Compound & Symmetry & Case & Method & Volume per atom [A^3/atom] \\
\hline
rhombohedral Mg$_{6}$ZnO$_{7}$ & No. 166 & at a pressure of 8 GPa & rigid-ion Morse (force field) & 9.1 \\